| crystal | space group | case | method | remark | result |
|---|---|---|---|---|---|
| alpha-alumina | R-3c | Y-Si pair (Y_Al–Si_Al), charge 0, spin 1/2, about C3 symmetry, nucleus: Y with 6 O at 2.14 to 2.17 Å, part of the defect, 2.78 Å from the atom with the most spin | r2SCAN on HSE06 geometries | this charge is never the stable one; the isotropic part lacks core polarization | isotropic ⁸⁹Y hyperfine coupling a -2.85 MHz; axial ⁸⁹Y hyperfine coupling b (A∥ = a + 2b) -1.53 MHz |
| a-InGaZnO (In:Ga:Zn = 3:1:2) | - | 13 non-hydroxyl O atoms (those within 4 Å of the defect) at interstitial H (charge +1; as a hydroxyl; nearest metals Zn at 2.4 Å, Zn at 2.5 Å, Zn at 2.7 Å, Zn at 2.8 Å and Ga at 3.1 Å) | DFT-r2SCAN | not checked against measurements; a learned potential made the glass; without the cell's charged background, about 0.2 eV higher per unit of positive charge | mean initial-state O 1s binding-energy shift (relative to the same atoms without the defect) -0.01 eV |
| an intermediate of the gas-phase ligand exchange InF3 + SnCl4 → InClF2 + SnCl3F | - | singlet, with both the old and the new bonds | ωB97M-V//ωB97X-D3(BJ) | not checked against measurements | enthalpy at 298 K relative to the separated reactants -91.4 kJ/mol |
| MgSiO₃ (amorphous) | - | reaction Mg-O + NH3 → Mg-NH2 + H-O of one molecule with one Mg-O bond, low-product bond of 1.88 Å, the attacked Mg in 4-fold O coordination, the leaving O linked to 1 Si and 2 Mg at 118° and 119° to the bond | r2SCAN on r2SCAN+rVV10 geometries | barely checked against measurements; a learned potential made the glass; other bonds change too; probably about 0.2 eV too low, to judge by coupled cluster on molecules; the search is unsure in glasses with a metal; the attacked bond doesn't fully break | transition-state energy (relative to the free gas and the empty glass) 1.29 eV; activation barrier (from the molecule's lowest state beside the bond) 2.23 eV |